DFT results

| compound | case | functional | remark | solute-to-nearest-Mo distance for the C solute [Å] | solute-to-nearest-Ti distance for the C solute [Å] | Bader charge of the C solute [e] | Voronoi volume VV of solute C [Å3] |
|---|---|---|---|---|---|---|---|
| C segregant at the Ti-terminated Mo(110)/TiN(111) coincidence interface | most energetically favourable site, 1 impurity atom per 0.98 nm², cell matching 14:13, misorientation 0.8°, strain on TiN 0.2%/-2.7% | r²SCAN | an idealized interface, with no sites tried inside the TiN | 2.03 | 2.05 | -1.80 | 9.2 |